Calculated properties

formula, case, theory, remark, total electron ionization cross section at 100 eV [Å²], total electron ionization cross section at 200 eV [Å²], total electron ionization cross section at 500 eV [Å²], total electron ionization cross section at 1000 eV [Å²]
gaseous CdCl2, name: cadmium dichloride, binary-encounter-Bethe (BEB) theory on G0W0 levels//ωB97X-D3(BJ), not checked against measurements, 10.8, 8.68, 5.20, 3.19
gaseous PbF3, name: lead trifluoride, binary-encounter-Bethe (BEB) theory on G0W0 levels//ωB97X-D3(BJ), "not checked against measurements; too low, as an outer core shell is left out", 7.15, 6.33, 4.08, 2.57
gaseous TaCl5(SMe2), name: pentachloro(dimethyl sulfide)tantalum, binary-encounter-Bethe (BEB) theory on G0W0 levels//ωB97X-D3(BJ), not checked against measurements, 30.6, 23.5, 13.4, 8.05
gaseous TaCl4(OtBu), name: (tert-butoxo)tetrachlorotantalum, binary-encounter-Bethe (BEB) theory on G0W0 levels//ωB97X-D3(BJ), not checked against measurements, 29.8, 23.4, 13.6, 8.21
gaseous PbCl2, name: lead dichloride, binary-encounter-Bethe (BEB) theory on G0W0 levels//ωB97X-D3(BJ), "not checked against measurements; too low, as an outer core shell is left out", 10.7, 7.96, 4.42, 2.62
gaseous CrO2Et2, name: diethyldioxochromium, binary-encounter-Bethe (BEB) theory on Hartree-Fock orbitals with an ωB97M-V threshold, not checked against measurements; its ionization threshold is unsure, 15.8, 13.3, 8.12, 5.01
gaseous Si(OMe)4, name: tetramethoxysilane, binary-encounter-Bethe (BEB) theory on G0W0 levels//ωB97X-D3(BJ), not checked against measurements, 21.3, 17.5, 10.6, 6.48
gaseous RuH2(PF3)4, name: dihydridotetrakis(trifluorophosphine)ruthenium, binary-encounter-Bethe (BEB) theory on G0W0 levels//ωB97X-D3(BJ), not checked against measurements, 29.3, 26.2, 17.0, 10.7
gaseous PtOCl, name: chlorooxoplatinum, binary-encounter-Bethe (BEB) theory on G0W0 levels//ωB97X-D3(BJ), not checked against measurements; a ground state's spin is unsure; spin-contaminated, 10.4, 8.53, 5.16, 3.17
gaseous WCl5(OSiMe3), name: pentachloro(trimethylsiloxo)tungsten, binary-encounter-Bethe (BEB) theory on G0W0 levels//ωB97X-D3(BJ), not checked against measurements, 35.0, 27.2, 15.7, 9.45
gaseous NbF4(OtBu), name: (tert-butoxo)tetrafluoroniobium, binary-encounter-Bethe (BEB) theory on Hartree-Fock orbitals with an ωB97M-V threshold, not checked against measurements, 17.5, 15.3, 9.71, 6.08
gaseous FCO, name: fluoroformyl radical, binary-encounter-Bethe (BEB) theory on G0W0 levels//ωB97X-D3(BJ), not checked against measurements, 4.08, 3.67, 2.39, 1.51